[ωB97M-V//ωB97X-D3(BJ)] the gas-phase dissociation CClBrI2 → CClBrI + I (remark: not checked against measurements): energy required to break the bond at T = 0 K = 1.57 eV